First-principles data

formula  symmetry  case  method  remark  result
InNTi₂ MAX phase  -  (101̄0) face  the study of adsorption in HSE06 (starting from r2SCAN's structures)  -  adsorption energy E_ads of Cl at the HSE06 level -1.84 eV
Ti4TaN5  Immm  (105) surface  the study of adsorption in HSE06 (starting from r2SCAN's structures)  -  adsorption energy E_ads of Cl at the HSE06 level -2.08 eV; ΔE_ads(OH) at the HSE06 level -1.34 eV; HSE06-calculated ΔE_Cl* − ΔE_OH* -0.74 eV
cubic MgTaZn₆  Fm3̄m, no. 225  (111) face  the study of adsorption in HSE06 (starting from r2SCAN's structures)  -  adsorption energy E_ads of Cl at the HSE06 level -2.05 eV; ΔE_ads(OH) at the HSE06 level -1.62 eV; HSE06-calculated ΔE_Cl* − ΔE_OH* -0.43 eV
Ti2GaAl5Ge  I-4m2  (001) surface  the study of adsorption in HSE06 (starting from r2SCAN's structures)  -  adsorption energy E_ads of Cl at the HSE06 level -0.84 eV
trigonal Ag₄Ti₅  P3m1, no. 156  (0001) face  the study of adsorption in HSE06 (starting from r2SCAN's structures)  on one of two sides that nearly tie  adsorption energy E_ads of Cl at the HSE06 level -0.52 eV
Mg4Zn7Al10  P-3  (0001) surface  the study of adsorption in HSE06 (starting from r2SCAN's structures)  -  adsorption energy E_ads of Cl at the HSE06 level -1.17 eV; ΔE_ads(OH) at the HSE06 level -0.70 eV; HSE06-calculated ΔE_Cl* − ΔE_OH* -0.47 eV
orthorhombic LiN₃Ti₂  Immm, no. 71  (001) face  the study of adsorption in HSE06 (starting from r2SCAN's structures)  at this coverage  adsorption energy E_ads of Cl at the HSE06 level 0.88 eV